Computed values

Within DD-PBE0 on HSE06 geometries, Mn on Ga's site next to a vacancy of Ga in wurtzite GaN (space group P63mc) (charge -3, spin 2, about Cs symmetry, nucleus: Ga with 4 N at 1.92 to 1.96 Å, 3.19 Å from the atom with the most spin, mean of 2 alike) (remark: may be spin-contaminated) is found to have a quadrupole coupling eQVzz/h of ⁶⁹Ga of -7.59 MHz and a net spin on the atom (in its Voronoi cell) of 0.010 electrons.